Calculated properties

We ran DFT (r2SCAN) on ErCuW2O8 in P-1 and found that its stiffness matrix element C44 is 58.3 GPa, its stiffness matrix element C55 is 62.0 GPa, its stiffness matrix element C66 is 63.9 GPa, its stiffness matrix element C14 is 11.9 GPa, its stiffness matrix element C15 is 20.0 GPa and its stiffness matrix element C16 is -11.7 GPa.
When Mn3Se4 in P-1 is calculated with DFT (r2SCAN), the stiffness matrix element C11 is 73.4 GPa, the stiffness matrix element C12 is 35.3 GPa, the stiffness matrix element C13 is 27.1 GPa, the stiffness matrix element C22 is 103 GPa, the stiffness matrix element C23 is 36.1 GPa and the stiffness matrix element C33 is 71.9 GPa.
When α-OsP4 in P21/c is calculated with DFT (r2SCAN), the stiffness matrix element C44 is 152 GPa, the stiffness matrix element C55 is 148 GPa, the stiffness matrix element C66 is 155 GPa, the stiffness matrix element C15 is 6.2 GPa, the stiffness matrix element C25 is 20.1 GPa and the stiffness matrix element C35 is -27.2 GPa.
When Pb3(SeO3)2Cl2 in C2/c is calculated with DFT (r2SCAN), the stiffness matrix element C44 is 11.4 GPa, the stiffness matrix element C55 is 16.8 GPa, the stiffness matrix element C66 is 27.8 GPa, the stiffness matrix element C15 is 5.6 GPa, the stiffness matrix element C25 is 1.6 GPa and the stiffness matrix element C35 is 12.0 GPa.
When CsCr5Te8 in C2/m is calculated with r2SCAN+rVV10, the stiffness matrix element C11 is 66.4 GPa, the stiffness matrix element C12 is 24.4 GPa, the stiffness matrix element C13 is 28.1 GPa, the stiffness matrix element C22 is 82.5 GPa, the stiffness matrix element C23 is 28.9 GPa and the stiffness matrix element C33 is 62.9 GPa.
When Sc3NbMn8 in P1 is calculated with DFT (r2SCAN), the stiffness matrix element C11 is 146 GPa, the stiffness matrix element C12 is 32.7 GPa, the stiffness matrix element C13 is 24.7 GPa, the stiffness matrix element C22 is 153 GPa, the stiffness matrix element C23 is 22.4 GPa and the stiffness matrix element C33 is 155 GPa.
We ran r2SCAN+rVV10 on TaNbCTe2 in P3m1 and found that its stiffness matrix element C11 is 219 GPa, its stiffness matrix element C12 is 42.9 GPa, its stiffness matrix element C13 is 17.9 GPa, its stiffness matrix element C33 is 66.8 GPa, its stiffness matrix element C44 is 24.4 GPa and its stiffness matrix element C14 is 0.6 GPa.
When Cu3Zn2Al in Cmmm is calculated with DFT (r2SCAN), the stiffness matrix element C11 is 242 GPa, the stiffness matrix element C12 is 38.8 GPa, the stiffness matrix element C13 is 131 GPa, the stiffness matrix element C22 is 242 GPa, the stiffness matrix element C23 is 130 GPa and the stiffness matrix element C33 is 144 GPa.
When ordered Hf1.5Zr0.5BiP in P3m1 is calculated with DFT (r2SCAN), the stiffness matrix element C11 is 181 GPa, the stiffness matrix element C12 is 73.6 GPa, the stiffness matrix element C13 is 89.6 GPa, the stiffness matrix element C33 is 200 GPa, the stiffness matrix element C44 is 104 GPa and the stiffness matrix element C14 is 0.9 GPa.
We ran DFT (r2SCAN) on Sr4RhGa3 in Pmm2 and found that its stiffness matrix element C11 is 82.5 GPa, its stiffness matrix element C12 is 18.8 GPa, its stiffness matrix element C13 is 20.1 GPa, its stiffness matrix element C22 is 54.8 GPa, its stiffness matrix element C23 is 28.0 GPa and its stiffness matrix element C33 is 43.8 GPa.
We ran DFT (r2SCAN) on TbMoO4Br in P-1 and found that its stiffness matrix element C11 is 104 GPa, its stiffness matrix element C12 is 15.8 GPa, its stiffness matrix element C13 is 43.2 GPa, its stiffness matrix element C22 is 129 GPa, its stiffness matrix element C23 is 21.4 GPa and its stiffness matrix element C33 is 119 GPa.
When PrRu2P2 in I4/mmm is calculated with DFT (r2SCAN), the stiffness matrix element C11 is 311 GPa, the stiffness matrix element C12 is 120 GPa, the stiffness matrix element C13 is 77.8 GPa, the stiffness matrix element C33 is 106 GPa, the stiffness matrix element C44 is 53.5 GPa and the stiffness matrix element C66 is 150 GPa.